DFT results

Formula	System	Functional	Remark	Nuclear quadrupole coupling constant C_Q of ¹⁷O [MHz]	EFG asymmetry parameter η
amorphous indium zinc oxide with an atomic In:Zn ratio of 1:3	O atom (bonded to 1 In and 3 Zn; 3.44 Å from the defect) at an O vacancy (charge 0; the missing O was bonded to 4 Zn; nearest metals Zn at 1.6 Å, Zn at 1.8 Å, Zn at 1.9 Å, Zn at 2.1 Å and Zn at 3.5 Å)	r2SCAN meta-GGA	such values missed their lab check; a learned potential made the glass	-2.30	0.50
amorphous gallium zinc oxide with an atomic Ga:Zn ratio of 2:1	O atom (bonded to 2 Ga; 3.48 Å from the defect) at interstitial H (charge -1; as a hydroxyl; nearest metals Ga at 2.5 Å, Ga at 2.5 Å, Ga at 2.6 Å, Ga at 3.0 Å and Ga at 3.1 Å)	r2SCAN meta-GGA	such values missed their lab check; a learned potential made the glass; metals trap two of the electrons; includes a lasting rearrangement of the glass	-5.41	0.36